Calculated properties

crystal, symmetry, theory, "near-Fermi-level density of states (DOS, window half-width ≈ 0.4 eV) [states/eV per atom]", spin polarization around the Fermi energy [%], maximum local spin moment [Bohr magnetons]
ZnRu9Fe2, "P4/mmm, No. 123", rMS-RPBEl, 1.110, 4.10, 2.201